DFT results

We ran HSE06 on r2SCAN+rVV10 geometries on a 5-layer stack of BN in Ab Bc Ca Ab Bc stacking (sites lettered from the bottom, anions in capitals) (remark: not checked against measurements) and found that its CBM energy at the M point referenced to the top-surface vacuum level is -0.871 eV, its share of the CBM partial charge density in layer 1 from the bottom is 2 %, its share of the CBM partial charge density in layer 2 from the bottom is 8 %, its share of the CBM partial charge density in layer 3 from the bottom is 24 %, its share of the CBM partial charge density in layer 4 from the bottom is 38 % and its share of the CBM partial charge density in layer 5 from the bottom is 28 %.